{"compound": "Co3GaC", "space_group": "Pm-3m", "method": "r2SCAN meta-GGA", "formation energy from the elements [eV/atom]": 0.03}
{"compound": "AgAu2Zn2", "space_group": "P4/mbm", "method": "r2SCAN meta-GGA", "remark": "metallic, and in good metals electrons carry most of the heat", "bulk-to-shear modulus ratio": 4.07, "P-wave velocity VP [km/s]": 3.52, "transverse wave speed cT [km/s]": 1.52, "Debye velocity [km/s]": 1.71, "Debye temperature θD [K]": 201, "κ_min [W m-1 K-1]": 0.57}
{"compound": "Ba2V4Te3O18", "space_group": "C2/c", "method": "r2SCAN meta-GGA", "stiffness matrix element C46 [GPa]": 3.1}
{"compound": "Rb2Po5", "space_group": "C2/m", "method": "r²SCAN+rVV10", "formation energy from the elements [eV/atom]": -0.56}